Task: estimate the PBE0-D3(BJ) on r2SCAN+rVV10 geometries result for the reaction Si-H + HF → Si-F + H2 of one molecule with one Si-H bond in Si52N56H16 model of Si-rich a-SiN:H with 13% hydrogen content (mean over 3 typical bonds) (remark: barely checked against measurements; the glass is a bond-switching model; probably about 0.2 eV too low, to judge by coupled cluster on molecules).
Answer: transition-state energy relative to the gas-phase molecule and pristine glass 1.34 eV and ETS − E(lowest state of the molecule beside the bond) 1.62 eV

Q: What does rev-vdW-DF2//r2SCAN+rVV10 give for the reaction Si-H* + MoO2Cl2 → Si-Cl* + MoHO2Cl at a full inhibitor layer of butylphosphonic acid (bound by BuPO3H2 + H* → PC4H10O3* + H2; 5.1 per nm²), less one molecule per cell, on Si(100)-(2×1), with one H on each dimer atom (1.18 nm² cell) (remark: not checked against measurements; from a constrained structure, not a true saddle)?
A: The transition-state energy relative to the separated reactants is 0.88 eV, the transition-state energy relative to the adsorbed state is 1.58 eV and the TS energy on the inhibited surface relative to that on the uninhibited surface, each at its best site is 0.33 eV.

Task: estimate the r2SCAN+rVV10 result for the reaction Ru(tmm)(CO)3 → Ru(tmm)(CO)2* + CO* (Ru(tmm)(CO)3 = tricarbonyl(trimethylenemethane)ruthenium) at a full inhibitor layer of ethanol (bound by EtOH → C2H5O* + ½ H2; 4.7 per nm²) on bare Cu(111) surface (1.48 nm² cell) (remark: not checked against measurements; the inhibitors move aside, over an unknown barrier; the top may be a constrained point on the way into the layer).
Answer: transition-state energy relative to the separated reactants 0.68 eV, transition-state energy relative to the adsorbed state 1.08 eV and TS energy on the inhibited surface relative to that on the uninhibited surface, each at its best site 1.44 eV

Task: estimate the rev-vdW-DF2//r2SCAN+rVV10 result for the reaction [C2H6N]* + Hf(OtBu)4 → OtBu* + [C2H6N]Hf(OtBu)3 (Hf(OtBu)4 = tetrakis(tert-butoxo)hafnium) at a full inhibitor layer of bis(dimethylamino)dimethylsilane (bound by SiMe2(NMe2)2 → SiC4H12N* + C2H6N*; 1.3 per nm²) on bare W(110) surface (1.48 nm² cell) (remark: not checked against measurements; from a constrained structure, not a true saddle).
Answer: transition-state energy relative to the separated reactants 3.80 eV and transition-state energy relative to the adsorbed state 4.56 eV

Q: What does optB88-vdW//r2SCAN+rVV10 give for the reaction RuCp2 → C10H9Ru* + H* (by C-H scission; RuCp2 = bis(cyclopentadienyl)ruthenium) at a full inhibitor layer of (dimethylamino)trimethylsilane (bound by SiMe3(NMe2) → SiC5H14N* + ½ H2; 1.9 per nm²), less one molecule per cell, on bare Ru(0001) surface (1.57 nm² cell) (remark: not checked against measurements; other bonds change too; the inhibitors move aside, over an unknown barrier)?
A: The transition-state energy relative to the separated reactants is -1.46 eV, the TS energy on the inhibited surface relative to that on the uninhibited surface, each at its best site is 0.10 eV and the reaction energy from the separated reactants to the adsorbed products is -1.90 eV.

Task: estimate the HSE06-D3(BJ)//r2SCAN+rVV10 result for the reaction O-H* + HfCp2Cl2 → O-Hf(C5H5)Cl2* + CpH (HfCp2Cl2 = dichlorobis(cyclopentadienyl)hafnium) at a full inhibitor layer of (dimethylamino)trimethylsilane (bound by SiMe3(NMe2) + H* → SiC3H9* + C2H7N; 2.8 per nm²) on amorphous SiO2 with 4.1 OH per nm² (1.45 nm² cell) (remark: not checked against measurements; a higher saddle may lie on the way; a spectator ligand has slipped on or left its metal; one patch of a glass that a learned potential made; the slab has a lower form).
Answer: transition-state energy relative to the separated reactants 3.45 eV, transition-state energy relative to the adsorbed state 4.18 eV and TS energy on the inhibited surface relative to that on the uninhibited surface, each at its best site 3.33 eV

Task: estimate the rev-vdW-DF2//r2SCAN+rVV10 result for the reaction C3H9Si* + H2 → C3H10Si + H* at a full inhibitor layer of chlorotrimethylsilane (bound by SiMe3Cl → SiC3H9* + Cl*; 2.2 per nm²) on bare TiN(100) (1.78 nm² cell) (remark: r2SCAN+rVV10 missed its lab check on layers' densities and losses).
Answer: transition-state energy relative to the separated reactants 0.71 eV, largest barrier from a minimum on the path itself 0.55 eV, reaction energy from the separated reactants to the adsorbed products -0.15 eV, overall reaction energy, separated reactants to separated products 0.65 eV and gaseous product desorption energy 0.79 eV

Task: estimate the optB88-vdW//r2SCAN+rVV10 result for the reaction Ru(EtCp)2 → C14H17Ru* + H* (by C-H scission; Ru(EtCp)2 = bis(ethylcyclopentadienyl)ruthenium) at a full inhibitor layer of acetic acid (bound by AcOH + OH* → C2H3O2* + H2O; 5.6 per nm²) on Cu2O(100) with 5.6 bridging OH per nm² (a model of copper's native oxide) (1.43 nm² cell) (remark: not checked against measurements; a higher saddle may lie on the way; other bonds change too).
Answer: transition-state energy relative to the separated reactants 2.31 eV, transition-state energy relative to the adsorbed state 3.12 eV and TS energy on the inhibited surface relative to that on the uninhibited surface, each at its best site 1.82 eV

Q: What does optB88-vdW//r2SCAN+rVV10 give for the reaction N-H* + MoO2Cl2 → N-MoO2Cl* + HCl at a full inhibitor layer of dichlorodimethylsilane (bound by SiMe2Cl2 + H* → SiC2H6Cl* + HCl; 2.6 per nm²) on amorphous Si3N4 film surface with NH2 and NH site densities of 4.3 and 4.3 nm⁻², respectively (1.16 nm² cell) (remark: not checked against measurements; its edge-sharing tetrahedra may be unusually reactive; one patch of a glass that a learned potential made; the slab has a lower form)?
A: The transition-state energy relative to the separated reactants is 0.48 eV, the transition-state energy relative to the adsorbed state is 1.25 eV, the reaction energy from the separated reactants to the adsorbed products is 0.04 eV and the overall reaction energy, separated reactants to separated products is 0.30 eV.

Task: estimate the rev-vdW-DF2 on r2SCAN+rVV10 geometries result for the reaction Si-O + H2O → Si-OH + H-O of one molecule with one Si-O bond in porous organosilicate glass (SiCOH) with a CH3:Si ratio of 2:3 (Si27C18O45H54 model) (at one 1.63 Å bond picked as typical, with the attacked Si bonded to 3 O and 1 C, and the leaving O to 2 Si at an angle of 134° to the bond) (remark: barely checked against measurements; the glass is a bond-switching model; probably about 0.2 eV too low, to judge by coupled cluster on molecules).
Answer: transition-state energy relative to the gas-phase molecule and pristine glass 1.31 eV and ETS − E(lowest state of the molecule beside the bond) 1.66 eV

Q: What does rev-vdW-DF2 on r2SCAN+rVV10 geometries give for the reaction Si-OH + NH3 → Si-NH2 + H2O of one molecule with one Si-OH bond in amorphous SiO2 with one OH group to six Si (modelled as Si36O75H6) (mean over 3 typical bonds) (remark: barely checked against measurements; the glass is a bond-switching model; probably about 0.2 eV too low, to judge by coupled cluster on molecules)?
A: The transition-state energy relative to the gas-phase molecule and pristine glass is 1.21 eV and the ETS − E(lowest state of the molecule beside the bond) is 1.57 eV.

Task: estimate the HSE06-D3(BJ)//r2SCAN+rVV10 result for the reaction [C6H4N3]* + Mo(CO)6 → [C6H4N3]Mo(CO)5* + CO at a full inhibitor layer of benzotriazole (bound by benzotriazole + OH* → C6H4N3* + H2O; 3.6 per nm²), less one molecule per cell, on amorphous Al2O3 with 7.2 OH per nm² (1.11 nm² cell) (remark: not checked against measurements; an unconfirmed saddle; one patch of a glass that a learned potential made; the slab has a lower form).
Answer: transition-state energy relative to the separated reactants 0.75 eV and transition-state energy relative to the adsorbed state 1.58 eV